| crystal | symmetry | theory | remark | energy of mixing from AlZrTe and AlZrSe in the P4/nmm structure [meV/atom] |
|---|---|---|---|---|
| tetragonal ordered AlZrTe0.5Se0.5 | P4mm, No. 99 | DFT-HSE06 | doubtful: it includes the strain energy of another functional's geometry | 15.11 |
| Al4Zr4TeSe3 | I4mm | SCAN+rVV10 | doubtful: it includes the strain energy of another functional's geometry | 11.90 |